r2SCAN+rVV10 gives an unbroken Si–O bond near the interface of nitrided SiO2 on (001) silicon (0.9 Å into the amorphous SiO2 from interface 1, total charge 0, reaction: among the atoms of Si-O + H2O, a step that breaks O-H and forms Si-O and O-H) (remark: one path at one site in one model; not checked against measurements) a final-state energy relative to the isolated neutral site and gas-phase H2O of 1.13 eV. HSE06 ΔSCF on r2SCAN+rVV10 geometries gives a surface Ga atom (bonded to 3 N, and to Cl of the adsorbate; 0.2 Å below the adsorbate-free surface's top heavy atom; one of 2 alike) beside reacted SiHCl3 (split into Cl2HSi (on Ga and N) and Cl (on Ga)) on clean (10-10) surface of GaN (adsorption density 1.01 nm⁻²) (remark: its lab check passed, but had no case like this; its calibration, in a metal, may not carry over; other products may be lower) a Ga 2p3/2 binding energy (referenced to the vacuum level of the adsorbate-free surface, calibrated to one measured line) of 1122.00 eV. harmonic transition-state theory on optB88-vdW//rev-vdW-DF2 predicts that the transfer of one hydrogen atom from AlH(CH3)2* to the surface, leaving Al(CH3)2*, on Cl-modified CoAl(110) (Al/Co-terminated, 6.6 preadsorbed Cl/nm²) (0.91 nm² of surface per periodic cell) (remark: the same calculation in rev-vdW-DF2 missed its lab check on clean surfaces' barriers) has a 200 °C forward rate constant, log10(k/s⁻¹) of 10.6, a 300 °C forward rate constant, log10(k/s⁻¹) of 11.0, a 400 °C forward rate constant, log10(k/s⁻¹) of 11.3, a base-10 logarithm of the per-site reverse rate constant in s⁻¹ at 300 °C and unit coverages of 8.1 and a log10 of the reactive sticking coefficient at 300 °C, neglecting site blocking by the layer of 0.0. RPBE//rev-vdW-DF2 predicts that the bond scission step c-[CH(SiCl)CHCHCHCH]* → c-[CH(Si)CHCHCHCH]* + Cl* on the Sc/Si termination of ScSi(010) (lattice constants c < a < b) (remark: not checked against measurements) has a reaction energy at infinite separation of the adsorbed species of -1.76 eV. optB86b-vdW on r2SCAN geometries predicts that the Nb_Si defect in titanium silicon carbide (Ti3SiC2) (P63/mmc, hexagonal) (remark: not checked against measurements) has a solution energy of Nb relative to bulk Nb and bulk Si of 1.65 eV. ωB97M-V//ωB97X-D3(BJ) predicts that the gas-phase ligand exchange Rh(hfac)(CO)2 + SiH(CH3)3 → RhH(CO)2 + Si(CH3)3(OC(CF3)(CHC(CF3)(O))) (hfac: hexafluoroacetylacetonate) has an Eckart tunneling coefficient of the highest-lying transition state at 100 °C of 1, an Eckart tunneling coefficient of the highest-lying transition state at 200 °C of 1, an Eckart tunneling coefficient of the highest-lying transition state at 300 °C of 1 and an Eckart tunneling coefficient of the highest-lying transition state at 400 °C of 1. optB86b-vdW on r2SCAN geometries predicts that solute Zr atoms in divanadium nitride (V2N) (P-31m, trigonal) (chemical-potential range limited by precipitation of the pure elements or by vacancies forming spontaneously, without other compounds as competing phases) (remark: the same calculation in r2SCAN missed its lab check) has an activation energy for V-vacancy-mediated diffusion at equilibrium under V-rich conditions, referenced to the most stable site of 5.16 eV and an equilibrium activation energy for diffusion by the V vacancy mechanism, relative to its most stable site (N-rich limit) of 3.52 eV. ωB97M-V/SMD//B3LYP-D4 gives the aqueous cleavage of the Si-O bond of Si((CH2)3NH2)(OH)2-OSiH3 (a cluster model of a low-k film or a silane's monolayer) by water (helped by H3PO4) (explicit solvation by 3 further H2O, 1 mol dm⁻³ etchant, by an associative mechanism) (remark: this method missed its lab check) a maximum Gibbs energy rise from the reactants or any minimum to a later transition state at 25 °C of 65.6 kJ mol⁻¹, a log10 of the pseudo-first-order Eyring rate constant per bond in s⁻¹ at 25 °C and 1 mol/L etchant of 1.3 and an Eyring log(k2/M⁻¹ s⁻¹) per bond at 25 °C and infinite dilution of 5.9.